{"formula": "rock-salt LaO", "sg": "Fm-3m", "case": "-3% biaxial strain in the (001) plane", "xc": "PBEsol", "basal-plane ρλ [10⁻¹⁶ Ω m²]": 8.185, "out-of-plane (c-axis) ρλ product [10⁻¹⁶ Ω m²]": 8.669, "strain energy per atom [meV per atom]": 32.77, "average in-plane normal stress (+ tensile, − compressive) [GPa]": -11.54}
{"formula": "BaCd2Sb", "sg": "P4mm, tetragonal", "case": "constrained to the BaIn2Sb lattice", "xc": "AM05", "basal-plane ρλ [10⁻¹⁶ Ω m²]": 25.34, "out-of-plane (c-axis) ρλ product [10⁻¹⁶ Ω m²]": 33.60}
{"formula": "D022 VNi3", "sg": "I4/mmm", "xc": "r2SCAN", "basal-plane ρλ [10⁻¹⁶ Ω m²]": 12.54, "out-of-plane (c-axis) ρλ product [10⁻¹⁶ Ω m²]": 11.46}
{"formula": "CaRuIrAs2", "sg": "I-4m2", "xc": "PBEsol", "basal-plane ρλ [10⁻¹⁶ Ω m²]": 21.42, "out-of-plane (c-axis) ρλ product [10⁻¹⁶ Ω m²]": 11.80, "Poisson's ratio from the Hill-averaged bulk and shear moduli": 0.295, "polycrystalline P-wave velocity [km s⁻¹]": 3.634, "transverse sound velocity vt of the polycrystalline aggregate [km s⁻¹]": 1.960, "θD from elastic constants [K]": 248.5}
{"formula": "La2AsSe", "sg": "R-3m, rhombohedral", "xc": "r2SCAN", "basal-plane ρλ [10⁻¹⁶ Ω m²]": 19.47, "out-of-plane (c-axis) ρλ product [10⁻¹⁶ Ω m²]": 19.66}
{"formula": "CaLa2PtO", "sg": "P4/mmm, tetragonal", "xc": "PBEsol", "basal-plane ρλ [10⁻¹⁶ Ω m²]": 13.10, "out-of-plane (c-axis) ρλ product [10⁻¹⁶ Ω m²]": 10.56, "Poisson's ratio from the Hill-averaged bulk and shear moduli": 0.336, "polycrystalline P-wave velocity [km s⁻¹]": 3.955, "transverse sound velocity vt of the polycrystalline aggregate [km s⁻¹]": 1.968, "θD from elastic constants [K]": 234.2}
{"formula": "HfCuNi", "sg": "I4mm, tetragonal", "xc": "r2SCAN", "basal-plane ρλ [10⁻¹⁶ Ω m²]": 12.88, "out-of-plane (c-axis) ρλ product [10⁻¹⁶ Ω m²]": 17.54}
{"formula": "Mo3W2Al", "sg": "P4/mmm, tetragonal", "xc": "PBEsol", "basal-plane ρλ [10⁻¹⁶ Ω m²]": 7.733, "out-of-plane (c-axis) ρλ product [10⁻¹⁶ Ω m²]": 19.07, "Poisson's ratio from the Hill-averaged bulk and shear moduli": 0.323, "polycrystalline P-wave velocity [km s⁻¹]": 5.507, "transverse sound velocity vt of the polycrystalline aggregate [km s⁻¹]": 2.816, "θD from elastic constants [K]": 377.9}
{"formula": "HfCuGa", "sg": "P-6m2, hexagonal", "xc": "PBEsol", "basal-plane ρλ [10⁻¹⁶ Ω m²]": 25.20, "out-of-plane (c-axis) ρλ product [10⁻¹⁶ Ω m²]": 47.46, "Poisson's ratio from the Hill-averaged bulk and shear moduli": 0.252, "polycrystalline P-wave velocity [km s⁻¹]": 4.803, "transverse sound velocity vt of the polycrystalline aggregate [km s⁻¹]": 2.765, "θD from elastic constants [K]": 364.5}
{"formula": "Zr2GaN", "sg": "R-3m, rhombohedral", "case": "constrained to the Ti2GaN lattice", "xc": "PBEsol", "basal-plane ρλ [10⁻¹⁶ Ω m²]": 14.42, "out-of-plane (c-axis) ρλ product [10⁻¹⁶ Ω m²]": 15.39}
{"formula": "La3C", "sg": "R-3m, rhombohedral", "case": "constrained to the Y3C lattice", "xc": "PBEsol", "basal-plane ρλ [10⁻¹⁶ Ω m²]": 12.50, "out-of-plane (c-axis) ρλ product [10⁻¹⁶ Ω m²]": 11.14}
{"formula": "LaAuZnGa2", "sg": "I-4m2, tetragonal", "xc": "PBEsol", "basal-plane ρλ [10⁻¹⁶ Ω m²]": 15.45, "out-of-plane (c-axis) ρλ product [10⁻¹⁶ Ω m²]": 11.51, "Poisson's ratio from the Hill-averaged bulk and shear moduli": 0.303, "polycrystalline P-wave velocity [km s⁻¹]": 4.059, "transverse sound velocity vt of the polycrystalline aggregate [km s⁻¹]": 2.159, "θD from elastic constants [K]": 266.2}
{"formula": "ZrVW", "sg": "P4/nmm", "xc": "PBEsol", "basal-plane ρλ [10⁻¹⁶ Ω m²]": 6.481, "out-of-plane (c-axis) ρλ product [10⁻¹⁶ Ω m²]": 11.74, "Poisson's ratio from the Hill-averaged bulk and shear moduli": 0.396, "polycrystalline P-wave velocity [km s⁻¹]": 4.336, "transverse sound velocity vt of the polycrystalline aggregate [km s⁻¹]": 1.802, "θD from elastic constants [K]": 237.6}
{"formula": "W", "sg": "Im-3m", "case": "+1% uniaxial strain along [111]", "xc": "r2SCAN", "basal-plane ρλ [10⁻¹⁶ Ω m²]": 8.919, "out-of-plane (c-axis) ρλ product [10⁻¹⁶ Ω m²]": 9.036, "strain energy per atom [meV per atom]": 1.200, "uniaxial tensile stress (negative in compression) [GPa]": 2.938}
{"formula": "copper(I) antimonide (Cu3Sb)", "sg": "I4/mmm, tetragonal", "case": "constrained to the Ni3Sb lattice", "xc": "r2SCAN", "basal-plane ρλ [10⁻¹⁶ Ω m²]": 7.486, "out-of-plane (c-axis) ρλ product [10⁻¹⁶ Ω m²]": 7.546}
{"formula": "TiPdPtAu", "sg": "I-4m2, tetragonal", "xc": "optPBE-vdW", "basal-plane ρλ [10⁻¹⁶ Ω m²]": 18.51, "out-of-plane (c-axis) ρλ product [10⁻¹⁶ Ω m²]": 11.43}
{"formula": "TaNiCu2", "sg": "P4/mmm, tetragonal", "case": "constrained to the TaNiAl2 lattice", "xc": "PBEsol", "basal-plane ρλ [10⁻¹⁶ Ω m²]": 7.474, "out-of-plane (c-axis) ρλ product [10⁻¹⁶ Ω m²]": 11.44}
{"formula": "LaAg2Zn", "sg": "R-3m, rhombohedral", "xc": "r2SCAN", "basal-plane ρλ [10⁻¹⁶ Ω m²]": 9.380, "out-of-plane (c-axis) ρλ product [10⁻¹⁶ Ω m²]": 22.21}
{"formula": "trigonal BaSi2", "sg": "P-3m1", "xc": "r2SCAN", "basal-plane ρλ [10⁻¹⁶ Ω m²]": 26.37, "out-of-plane (c-axis) ρλ product [10⁻¹⁶ Ω m²]": 34.24}
{"formula": "W3Mo2Ru", "sg": "P4/mmm", "xc": "PBEsol", "basal-plane ρλ [10⁻¹⁶ Ω m²]": 7.799, "out-of-plane (c-axis) ρλ product [10⁻¹⁶ Ω m²]": 12.78, "Poisson's ratio from the Hill-averaged bulk and shear moduli": 0.336, "polycrystalline P-wave velocity [km s⁻¹]": 5.455, "transverse sound velocity vt of the polycrystalline aggregate [km s⁻¹]": 2.710, "θD from elastic constants [K]": 365.2}
{"formula": "molybdenum monophosphide (MoP)", "sg": "P-6m2, hexagonal", "xc": "mBEEF", "basal-plane ρλ [10⁻¹⁶ Ω m²]": 12.98, "out-of-plane (c-axis) ρλ product [10⁻¹⁶ Ω m²]": 9.167}
{"formula": "ruthenium monoboride (RuB)", "sg": "I41md, tetragonal", "xc": "r²SCAN+D3(BJ)-ATM", "basal-plane ρλ [10⁻¹⁶ Ω m²]": 9.716, "out-of-plane (c-axis) ρλ product [10⁻¹⁶ Ω m²]": 10.10}
{"formula": "MgAu3", "sg": "I4/mmm, tetragonal", "case": "constrained to the TiAu3 lattice", "xc": "PBEsol", "basal-plane ρλ [10⁻¹⁶ Ω m²]": 9.337, "out-of-plane (c-axis) ρλ product [10⁻¹⁶ Ω m²]": 8.723}
{"formula": "Mo3Ge", "sg": "P4/mmm", "xc": "PBEsol", "basal-plane ρλ [10⁻¹⁶ Ω m²]": 6.319, "out-of-plane (c-axis) ρλ product [10⁻¹⁶ Ω m²]": 5.521}